Computed values

When O interstitial near the amorphous La2O3/amorphous SiO2 interface (a-La2O3 side, 5.3 Å from interface 1, nearest neighbors 3 La and 1 O (q = +2), 4 La (q = -2)) is calculated with HSE06 (remark: one site in one model; includes a wider rearrangement of the stack; the defect moves or rebonds away from this site; this method missed its lab check), the (0/-2) charge transition level above the VBM of amorphous La2O3 is 1.60 eV, the energy from the 0/-2 transition level up to the amorphous La2O3 CBM is 3.12 eV, the (0/-2) charge transition level above the VBM of amorphous SiO2 is 3.75 eV and the energy from the 0/-2 transition level up to the amorphous SiO2 CBM is 3.72 eV.